{"formula": "BN", "sg": "F-43m", "case": "Ti on B's site, charge +1, atom: N with 3 B at 1.55 Å and 1 Ti at 1.81 Å, 1.8 Å from the defect", "xc": "HSE06 ΔSCF on r2SCAN geometries", "remark": "such values missed their lab check", "core-level N 1s binding-energy shift (relative to the perfect crystal) [eV]": 0.26}
{"formula": "gas-phase dissociation AlMe(NEtMe) → Al(NEtMe) + CH3", "xc": "CCSD(T)//ωB97X-D3(BJ)", "remark": "not checked against measurements", "bond dissociation energy at 0 K [eV]": 1.64}